Computed values

Q: What does optB86b-vdW give for SmSI (R-3m)?
A: The density is 5.27 g/cc and the E_hull (compound itself excluded from the hull) is 9 meV atom⁻¹.
When it is measured, the density is 5.28 g/cm³ (rhombohedral, X-ray density).

Task: estimate the r2SCAN result for the (013) surface of La4Sn5Si2 (Pmm2).
Answer: E_surf 0.66 J/m^2

Q: What does RPBE give for the (100) surface of GaMo4Se4S4 (F-43m)?
A: The RPBE adsorption energy of H is 0.53 eV.

Task: estimate the r2SCAN result for the (10-10) surface of Ta2GaC MAX phase (P63/mmc).
Answer: E_surf 2.05 J/m^2

Task: estimate the r2SCAN result for Li5Ir3 (Fmmm).
Answer: calculated band-gap energy 0.00 eV

Task: estimate the the study of adsorption in HSE06+D4 (starting from r2SCAN's structures) result for a (111)-oriented surface of Ni14ZnSi (I4/mmm).
Answer: H adsorption energy (HSE06+D4) -0.84 eV, S adsorption energy (HSE06+D4) -2.096 eV and HSE06-D4 adsorption energy of H relative to that of S 1.25 eV

Q: What does r2SCAN give for SrMg9Ag3 (C2/m)?
A: The volume per atom is 22.2 Å^3/atom.

Task: estimate the r2SCAN result for ScPtCu2 (Pmmn).
Answer: surface energy weighted by Wulff facet area fractions 1.56 J/m^2, relative area of the most exposed facet family in the Wulff construction 23 %, flatness of the equilibrium crystal shape 1.05, elongation of the Wulff polyhedron 1.03, equilibrium morphology sphericity 0.95 and formation energy of a 5 nm nanoparticle -0.433 eV/atom

Q: What does r2SCAN give for CdBe4Te5 (I-4m2)?
A: The density is 5.25 g/cc, the E_hull (compound itself excluded from the hull) is 37 meV atom⁻¹ and the cohesive energy is 3.21 eV/atom.

Task: estimate the r2SCAN result for NbSe4 (P4/mcc).
Answer: volume per atom 22.8 Å^3/atom

Q: What does r2SCAN give for a (110)-oriented surface of Y3GaO6 (Cmc21)?
A: The Ead (intact H2O, r2SCAN) is -1.17 eV.

Task: estimate the r2SCAN+U result for a neutral Vac_Ti center in LiNbO3-type MnTiO3.
Answer: change in net magnetic moment per vacancy 2 μ_B